crystal & case & theory & shortest adsorbate–surface N–W distance [angstrom] \\
\hline
NH adsorbed on the clean W(110) surface & coverage 0.88 per nm², intact & vdW-DF2 & 2.14 \\